{"compound": "fluorite CeO2", "system": "zinc interstitial defect", "method": "DD-RSH-CAM", "r_min(Zn–O), charge state q = +2 [angstrom]": 2.02, "r_min(Zn–O), charge state q = +1 [angstrom]": 2.02}
{"compound": "HfZrO4", "space_group": "Cmmm", "system": "Zn on Zr's site", "method": "DD-RSH-CAM", "r_min(Zn–O), charge state q = -2 [angstrom]": 2.14, "magnitude of the Zn displacement from its lattice site for defect charge -2 [angstrom]": 0.02}
{"compound": "corundum-type Ga2O3", "system": "zinc substituting for gallium", "method": "HSE06", "r_min(Zn–O), charge state q = +1 [angstrom]": 1.91, "magnitude of the Zn displacement from its lattice site for defect charge +1 [angstrom]": 0.28, "r_min(Zn–O), charge state q = 0 [angstrom]": 1.96, "magnitude of the Zn displacement from its lattice site for defect charge 0 [angstrom]": 0.02}
{"compound": "cuprite Cu2O", "system": "zinc interstitial defect", "method": "HSE06", "r_min(Zn–O), charge state q = +1 [angstrom]": 2.29, "r_min(Zn–Cu), charge state q = 0 [angstrom]": 2.41}